Calculated properties

cubic diamond (carbon), Mg-vacancy complex (Mg<sub>C</sub>–V<sub>C</sub>), charge -2, spin 1, about D3d symmetry, nucleus: Mg with 6 C at 2.06 to 2.07 Å, part of the defect, 2.06 Å from the atom with the most spin by r²SCAN on HSE06 geometries (remark: the isotropic part lacks core polarization) => ²⁵Mg Fermi contact term a<sub>iso</sub> 7.19 MHz, ²⁵Mg axial hyperfine parameter b (A∥ = a + 2b) -0.15 MHz